[vdW-DF2] ScOI (C2/m): volume per atom = 24.3 A^3/atom